r²SCAN molecular dynamics predicts that one impact of a neutral 15 eV He atom on W(100) without adsorbates (incident along the normal, on a line that passes 1.45 Å from W at the top and 1.35 Å from W 1.5 Å below the top, slab at 0 K, depths below the host's highest atom, negative above it) (remark: one trajectory, not a mean) has a kinetic energy of the projectile (at 16.2 fs) of 8.57 eV, a kinetic energy of the projectile (at 19.6 fs) of 7.12 eV, a kinetic energy of the projectile (at 27.5 fs) of 1.58 eV, a kinetic energy of the projectile (at 45.3 fs) of 4.81 eV, a kinetic energy of the projectile (at 85.5 fs) of 1.50 eV and a kinetic energy of the projectile (at 164.5 fs) of 0.11 eV.
r²SCAN molecular dynamics predicts that one impact of a neutral 4 eV Xe atom on bare Pt(111) (incident at 45° from the normal, on a line that passes 0.92 Å from Pt at the top and 1.05 Å from Pt at the top, slab at 0 K, depths below the host's highest atom, negative above it) (remark: one trajectory, not a mean) has a kinetic energy of the projectile (at 154.1 fs) of 1.50 eV, a kinetic energy of the projectile (at 178.1 fs) of 1.72 eV, a kinetic energy of the projectile (at 214.1 fs) of 2.15 eV, a kinetic energy of the projectile (at 250.1 fs) of 2.27 eV, a kinetic energy of the projectile (at 322.1 fs) of 2.23 eV and a kinetic energy of the projectile (at 358.1 fs) of 2.20 eV.
r²SCAN molecular dynamics gives one impact of a neutral 25 eV Ar atom on initially clean buckled-dimer Si(100)-p(2×2) with 10.2 Cl atoms added per nm² (incident along the normal, aimed at a point 0.1 Å from the highest atom, which is Cl, on a line that passes 0.10 Å from Cl 1.0 Å above the top and 1.68 Å from Si at the top, slab at 0 K, depths below the host's highest atom, negative above it) (remark: one trajectory, not a mean) a kinetic energy of the projectile (at 1.2 fs) of 25.01 eV, a kinetic energy of the projectile (at 7.1 fs) of 24.89 eV, a kinetic energy of the projectile (at 13.1 fs) of 23.65 eV, a kinetic energy of the projectile (at 19.5 fs) of 16.20 eV, a kinetic energy of the projectile (at 24.4 fs) of 6.14 eV and a kinetic energy of the projectile (at 46.1 fs) of 0.04 eV.
r²SCAN molecular dynamics predicts that one impact of a neutral 50 eV Ar atom on clean m-HfO2(-111) (incident along the normal, on a line that passes 0.80 Å from O 1.2 Å below the top and 1.59 Å from Hf 1.2 Å below the top, slab at 0 K, depths below the host's highest atom, negative above it) (remark: one trajectory, not a mean) has a kinetic energy of the projectile (at 0.8 fs) of 50.03 eV, a kinetic energy of the projectile (at 5 fs) of 50.05 eV, a kinetic energy of the projectile (at 9.2 fs) of 49.89 eV, a kinetic energy of the projectile (at 13.4 fs) of 48.58 eV, a kinetic energy of the projectile (at 17.7 fs) of 41.78 eV and a kinetic energy of the projectile (at 22.7 fs) of 24.04 eV.